Computed values

[r2SCAN meta-GGA] orthorhombic TiTa₂NbCo₈ in Pmm2, neutral vacancy on the Co sublattice (site 1 of 4), 24-atom cell (remark: doubtful): density of states within about 0.4 eV of the Fermi energy = 1.160 states/eV per atom, electron spin polarization in an energy window around E_F = -5.25 %, total spin moment m_s of the cell = 22.12 μ_B, maximum site-projected spin moment = 1.609 μ_B
[PET-OMat-S (machine-learned potential)] trigonal La₃Y₂LuO₉ in P3m1, neutral vacancy on the Y sublattice (site 1 of 2), 30-atom cell, from the pure elements: ΔE_f = 10.9 eV
[r2SCAN meta-GGA] monoclinic Ba₅LaO₆ in C2/m, neutral vacancy on the O sublattice (site 1 of 2), 36-atom cell, from the pure elements: ΔE_f = 6.7 eV
[DFT (PBEsol)] orthorhombic FeCo₃Pd₃ in Imm2, (100)-oriented surface, 4.0 Å film: density of states within about 0.2 eV of the Fermi energy = 1.171 states/eV per atom, electron spin polarization in an energy window around E_F = -73.68 %, maximum site-projected spin moment = 3.035 μ_B
[r2SCAN meta-GGA] orthorhombic Mg₂PtS₄ in Imma (remark: doubtful: the gap is so narrow that the bands may be inverted): hole effective mass (harmonic mean over directions) = 0.835 m_0
[HSE06 hybrid DFT] hexagonal Au₅Ag in P6̄m2, substitutional Ga impurity at the Au site (site 3 of 3), 5% Ga (remark: doubtful: the k-mesh, or the interpolation on it, may be too coarse): density of states within about 0.4 eV of the Fermi energy = 0.278 states/eV per atom
[HSE03] Ti7PtC5 in Cm, close pair: density of states within about 0.4 eV of the Fermi energy = 0.407 states/eV per atom
[r2SCAN meta-GGA] trigonal SrBi₂O₆ in P3̄1m: computed largest energy gap near the Fermi level = 1.698 eV, computed energy gap between occupied and unoccupied states = 1.698 eV [experiment: optical gap = 2.0 eV (diffuse reflectance)]
[DFT (PBEsol)] tetragonal Zn₄Se₃Te in I4̄2m: hole effective mass (harmonic mean over directions) = 0.208 m_0, Voigt–Reuss–Hill shear modulus = 27.56 GPa, E_VRH = 71.97 GPa, elastic stiffness c11 = 84.89 GPa, elastic stiffness c12 = 50.09 GPa, elastic stiffness c13 = 50.19 GPa
[DFT (PBEsol)] orthorhombic Au₂Ag in Pnma, neutral vacancy on the Au sublattice (site 2 of 2), 24-atom cell, Au-rich: ΔE_f = 0.9 eV
[r2SCAN+SOC] NbMoS₂Se₂, substitutional Te impurity at the S site (next to 1 Mo and 2 Nb) in a sheet, 1 in 12: density of states within about 0.4 eV of the Fermi energy = 0.463 states/eV per atom
[vdW-DF] Ru3Ir2 in P-6m2, Au substituting for Ir (site 1 of 2), 25% Au: density of states within about 0.4 eV of the Fermi energy = 0.975 states/eV per atom